Simulation summary

- Sb2AsSe2 in C2/m: r2SCAN+rVV10 formation enthalpy -0.16 eV/atom